Simulation summary

Task: estimate the r2SCAN+rVV10 result for Ba2CdBiSb (Cmc21).
Answer: electrons per atom (filled shells, Ba 5p) 6.0, band centre from the valence band top (filled shells, Ba 5p) -13.68 eV, electrons per atom (filled shells, Cd 4d) 10, band centre from the valence band top (filled shells, Cd 4d) -8.89 eV, electrons per atom (filled shells, Bi 6s) 1.9 and band centre from the valence band top (filled shells, Bi 6s) -10.08 eV

Task: estimate the r2SCAN result for KRaSiO3(OH) (P21).
Answer: electrons per atom (filled shells, O 2p) 5.2 and band centre from the valence band top (filled shells, O 2p) -1.96 eV